crystal & space group & system & functional & remark & result \\
\hline
NiSe$_{2}$ & P-3m1, No. 164 & +2.4% (0001) biaxial strain & DFT (LDA) & - & N(E) within ~0.2 eV of E$_{F}$ 0.484 states/eV per atom; average Fermi velocity 5.033 10⁵ m/s \\
Pt$_{4}$GaSi & P4/mmm, No. 123 & - & DFT-PBEsol & - & N(E) within ~0.2 eV of E$_{F}$ 0.151 states/eV per atom; isotropic shear modulus μ (Hill approximation) 76.65 GPa; Hill Young's modulus E$_{H}$ 205.6 GPa; second-order elastic constant C$_{11}$ 314.4 GPa; second-order elastic constant C$_{12}$ 194.6 GPa; second-order elastic constant C$_{13}$ 146.2 GPa \\
Pt$_{5}$Ag & Cmmm, No. 65 & - & DFT-PBEsol & - & N(E) within ~0.2 eV of E$_{F}$ 1.134 states/eV per atom; isotropic shear modulus μ (Hill approximation) 76.07 GPa; Hill Young's modulus E$_{H}$ 207.6 GPa; Poisson's ratio (Hill) 0.365; longitudinal sound velocity v$_{l}$ (polycrystalline) 4.254 km/s; v$_{t}$ (polycrystal) 1.964 km/s \\
Ta2V2CN3 & P3m1 & - & DFT-PBEsol & - & N(E) within ~0.2 eV of E$_{F}$ 0.423 states/eV per atom; isotropic shear modulus μ (Hill approximation) 224.6 GPa; Hill Young's modulus E$_{H}$ 551.0 GPa; second-order elastic constant C$_{11}$ 610.8 GPa; second-order elastic constant C$_{12}$ 201.6 GPa; second-order elastic constant C$_{13}$ 141.2 GPa \\
BaNi$_{2}$P$_{2}$ & I4/mmm, No. 139 & - & DFT-HSE06 & doubtful: it relaxed to a cell whose proportions differ from the given one's by over 8% & N(E) within ~0.2 eV of E$_{F}$ 0.454 states/eV per atom \\
In$_{2}$Al$_{2}$N$_{3}$As & R3m, No. 160 & - & DFT-PBEsol & - & N(E) within ~0.2 eV of E$_{F}$ 0.157 states/eV per atom \\
MoAg$_{3}$ & Pmmm, No. 47 & - & DFT-HSE06 & - & N(E) within ~0.2 eV of E$_{F}$ 0.386 states/eV per atom \\
WPtRh & P4/nmm, No. 129 & at the lattice parameters of WPtCu & DFT-r2SCAN & - & N(E) within ~0.2 eV of E$_{F}$ 1.090 states/eV per atom \\
LuO3 & Cmcm & +2% biaxial strain in the (001) plane, other dimensions held & r2SCAN+rVV10 & - & N(E) within ~0.2 eV of E$_{F}$ 1.084 states/eV per atom; E(ε) − E(0) 5.644 meV/atom; average in-plane stress (tensile positive) 4.005 GPa \\
Ti2TaSi6 & C222 & - & SCAN+rVV10 & - & N(E) within ~0.2 eV of E$_{F}$ 0.280 states/eV per atom \\
ZrN & P-62m, No. 189 & - & TM & - & N(E) within ~0.2 eV of E$_{F}$ 0.713 states/eV per atom \\
LaAgIn5 & P4/mmm & - & DFT-HSE06 & - & N(E) within ~0.2 eV of E$_{F}$ 0.367 states/eV per atom; isotropic shear modulus μ (Hill approximation) 23.53 GPa; Hill Young's modulus E$_{H}$ 61.54 GPa; second-order elastic constant C$_{11}$ 87.71 GPa; second-order elastic constant C$_{12}$ 24.52 GPa; second-order elastic constant C$_{13}$ 42.12 GPa \\
WP2 & Cmc21 & +2% biaxial strain in the (001) plane & DFT-PBEsol & - & N(E) within ~0.2 eV of E$_{F}$ 0.204 states/eV per atom; E(ε) − E(0) 14.67 meV/atom; average in-plane stress (tensile positive) 7.884 GPa \\
MgYCu$_{2}$Si$_{2}$ & P-3m1, No. 164 & at the lattice parameters of MgYPt$_{2}$Si$_{2}$ & vdW-DF-C09 & - & N(E) within ~0.2 eV of E$_{F}$ 0.358 states/eV per atom \\
V4Ni & C2/m & - & DFT (LDA) & - & N(E) within ~0.2 eV of E$_{F}$ 1.118 states/eV per atom \\
CuSbS & Pmn2$_{1}$, No. 31 & - & WC & - & N(E) within ~0.2 eV of E$_{F}$ 0.345 states/eV per atom \\
CaAuGa6 & P4/mmm & - & BLYP & - & N(E) within ~0.2 eV of E$_{F}$ 0.267 states/eV per atom \\
Ag$_{3}$Te & Pm-3m, No. 221 & - & DFT-PBEsol & - & N(E) within ~0.2 eV of E$_{F}$ 0.230 states/eV per atom; average Fermi velocity 10.43 10⁵ m/s; isotropically averaged Drude plasma energy 6.296 eV; ρ$_{0λ}$ averaged over transport directions 14.42 10⁻¹⁶ Ω m² \\
CaGa3Ge & Cm & - & DFT-PBEsol & - & N(E) within ~0.2 eV of E$_{F}$ 0.283 states/eV per atom; isotropically averaged Drude plasma energy 4.768 eV; ρ$_{0λ}$ averaged over transport directions 18.96 10⁻¹⁶ Ω m² \\
SrPt$_{3}$Cu$_{2}$ & P6/mmm, No. 191 & - & AM05 & doubtful & N(E) within ~0.2 eV of E$_{F}$ 0.538 states/eV per atom \\
AuCd-type MoIr & - & -3% [001] uniaxial strain & r2SCAN+SOC & - & N(E) within ~0.2 eV of E$_{F}$ 0.632 states/eV per atom; average Fermi velocity 5.763 10⁵ m/s; longitudinal stress in uniaxial tension (+) or compression (−) -15.98 GPa \\
MgY$_{2}$ScO & P4/mmm, No. 123 & - & DFT-PBEsol & - & N(E) within ~0.2 eV of E$_{F}$ 0.837 states/eV per atom; isotropic shear modulus μ (Hill approximation) 46.11 GPa; Hill Young's modulus E$_{H}$ 115.5 GPa; second-order elastic constant C$_{11}$ 136.9 GPa; second-order elastic constant C$_{12}$ 25.18 GPa; second-order elastic constant C$_{13}$ 65.62 GPa \\
CaZrIr$_{2}$ & P4/mmm, No. 123 & -4.5% (001) biaxial strain & DFT-r2SCAN & doubtful & N(E) within ~0.2 eV of E$_{F}$ 0.334 states/eV per atom; average Fermi velocity 7.756 10⁵ m/s \\
HfCoNiSi$_{3}$ & R3m, No. 160 & - & DFT (LDA) & - & N(E) within ~0.2 eV of E$_{F}$ 0.351 states/eV per atom \\